When RbLi2I3 (Imm2) is calculated with r²SCAN+rVV10, the ΔEf is -1.47 eV atom⁻¹.